{"compound": "1T'-TaTe2", "space_group": "C2/m", "system": "r2SCAN structure, axes b < c < a", "method": "r²SCAN + Boltzmann transport with a constant mean free path", "remark": "not checked against measurements; without dispersion, so weakly bound layers or chains may lie too far apart", "transverse orbital magnetoresistance Δρ/ρ (averaged over three axes, with field times mean free path at 100 T nm) [%]": 3.4, "transverse orbital magnetoresistance Δρ/ρ (averaged over three axes, with field times mean free path at 1000 T nm) [%]": 68, "longitudinal orbital magnetoresistance Δρ/ρ (averaged over three axes, with field times mean free path at 100 T nm) [%]": 2.3, "longitudinal orbital magnetoresistance Δρ/ρ (averaged over three axes, with field times mean free path at 1000 T nm) [%]": 34}
{"compound": "Y5Si3", "space_group": "P63/mcm", "system": "r2SCAN structure", "method": "r²SCAN + Boltzmann transport with a constant mean free path", "remark": "not checked against measurements", "transverse orbital magnetoresistance Δρ/ρ (averaged over three axes, with field times mean free path at 100 T nm) [%]": 2.0, "transverse orbital magnetoresistance Δρ/ρ (averaged over three axes, with field times mean free path at 1000 T nm) [%]": 36, "longitudinal orbital magnetoresistance Δρ/ρ (averaged over three axes, with field times mean free path at 100 T nm) [%]": 0.73, "longitudinal orbital magnetoresistance Δρ/ρ (averaged over three axes, with field times mean free path at 1000 T nm) [%]": 10}
{"compound": "Li4La3Ge4", "space_group": "Immm", "system": "r2SCAN structure, axes a < b < c", "method": "PBEsol + Boltzmann transport with a constant mean free path", "remark": "not checked against measurements", "transverse orbital magnetoresistance Δρ/ρ (averaged over three axes, with field times mean free path at 100 T nm) [%]": 2.7, "transverse orbital magnetoresistance Δρ/ρ (averaged over three axes, with field times mean free path at 1000 T nm) [%]": 61, "longitudinal orbital magnetoresistance Δρ/ρ (averaged over three axes, with field times mean free path at 100 T nm) [%]": 0.97, "longitudinal orbital magnetoresistance Δρ/ρ (averaged over three axes, with field times mean free path at 1000 T nm) [%]": 17}
{"compound": "Mo2CoB2", "space_group": "Immm", "system": "r2SCAN structure, axes a < b < c", "method": "r²SCAN with spin–orbit coupling + Boltzmann transport with a constant mean free path", "remark": "not checked against measurements", "transverse orbital magnetoresistance Δρ/ρ (averaged over three axes, with field times mean free path at 100 T nm) [%]": 1.3, "transverse orbital magnetoresistance Δρ/ρ (averaged over three axes, with field times mean free path at 1000 T nm) [%]": 36, "longitudinal orbital magnetoresistance Δρ/ρ (averaged over three axes, with field times mean free path at 100 T nm) [%]": 0.57, "longitudinal orbital magnetoresistance Δρ/ρ (averaged over three axes, with field times mean free path at 1000 T nm) [%]": 17}